First-principles data

C13H7Cl2N2O2 (space group P-1) by r2SCAN+rVV10 shifted to the HSE06 gap => refractive index at long wavelengths 1.90, electronic permittivity 3.63, refractive index at 589 nm 2.18, birefringence at long wavelengths 0.355, birefringence at 589 nm 0.550, onset of direct absorption at 1 per μm 2.16 eV
LiFe2F6 (space group P42/mnm) by r2SCAN+U => electrons per atom (filled shells, Fe 3d) 5.8, band centre from the valence band top (filled shells, Fe 3d) -5.87 eV, electrons per atom (filled shells, F 2p) 5.7, band centre from the valence band top (filled shells, F 2p) -5.27 eV
C3In3Mo4Ti2 (space group C2/c) by r2SCAN => volume 14.7 Å³ per atom
Bi2Sc3Te (space group C2/m) by r2SCAN+rVV10 => elastic constant (C11) 116 GPa, elastic constant (C12) 35.4 GPa, elastic constant (C13) 48.1 GPa, elastic constant (C22) 117 GPa, elastic constant (C23) 48.3 GPa, elastic constant (C33) 103 GPa
NpRb4Se5 (space group I4) by r2SCAN+rVV10 => band centre from the Fermi level (filled shells, Se 4p) -1.30 eV
rock-salt HoSe by r2SCAN (remark: metallic, and in good metals electrons carry most of the heat) => electronic thermal conductivity by Wiedemann Franz at 300 K (PBEsol) 27 W/(m K), bulk over shear modulus 2.54, longitudinal sound speed 3.98 km/s, transverse sound speed 2.02 km/s, mean sound speed 2.27 km/s, Debye temperature 237 K, minimum lattice thermal conductivity 0.55 W/(m K)
AgAl2Ga6 (space group P-6m2) by r2SCAN => electrons per atom (filled shells, Ag 4d) 9.8, band centre from the Fermi level (filled shells, Ag 4d) -5.25 eV, electrons per atom (filled shells, Ga 4s) 1.2, band centre from the Fermi level (filled shells, Ga 4s) -5.38 eV, electrons per atom (filled shells, Ga 4p) 1.9, band centre from the Fermi level (filled shells, Ga 4p) -4.40 eV
Cl8Cu2TcTl (space group P-1) by r2SCAN+U+rVV10 => net moment 0.00 μB per atom
Co7Ge6Zr4 (space group Im-3m) by r2SCAN => log moment slope with log volume 3.67, hydrostatic bulk modulus 164 GPa
AsCHfTa (space group P6_3mc) by r2SCAN => field gradient Vzz (Hf) 3.49 ×10²¹ V/m², field gradient's asymmetry (Hf) 0.00, quadrupole coupling size (Hf) 284 MHz, highest NQR line (Hf) 60.9 MHz, field gradient Vzz (Ta) -5.58 ×10²¹ V/m², field gradient's asymmetry (Ta) 0.00
La6MgGe2Se14 (space group P3) by r2SCAN+rVV10 => electrons per atom (filled shells, Se 4p) 4.6, band centre from the valence band top (filled shells, Se 4p) -2.11 eV
In8Mg4Pd3 (space group P-4m2) by r2SCAN => reflectance (450 nm) 81 %, reflectance (550 nm) 84 %, reflectance (633 nm) 86 %, reflectance (650 nm) 86 %